KCuS in Pnma by HSE06 hybrid DFT (remark: with a line 87% as strong at 160 cm⁻¹) -> HSE06 frequency of the most intense Raman mode in the 150–450 cm⁻¹ range 337 cm⁻¹
Al3O3(PO4) in R3m by HSE06 hybrid DFT (remark: with a line 74% as strong at 355 cm⁻¹) -> HSE06 frequency of the most intense Raman mode in the 150–450 cm⁻¹ range 442 cm⁻¹